TiZr3S6Se2 (R-3m); PBEsol; E_form -1.46 eV atom⁻¹
TaS3 (Cmcm); MACE-MPA-0 (machine-learned potential) (remark: doubtful: it includes the strain energy of another functional's geometry); E_form -0.77 eV atom⁻¹
La2In2O4I3Br (I4mm); MACE-MPA-0+D3(BJ) (machine-learned potential); E_form -2.13 eV atom⁻¹
Sc3Au2Hg (P4/mmm); PBEsol; E_form -0.73 eV atom⁻¹